Simulation summary

Within r²SCANh, tetragonal AlAs2In4P3 in I-4m2 is found to have a calculated smallest direct gap of 1.544 eV.
Within GW (G₀W₀@HSE06), rock-salt barium sulfide in Fm-3m (under biaxial strain of +2.4% in the (111) plane) is found to have a calculated smallest direct gap of 4.020 eV. When unstrained BaS (NaCl type, Fm-3m) is measured, the smallest direct gap is 3.94 eV (single crystal, 2 K, direct gap at X point).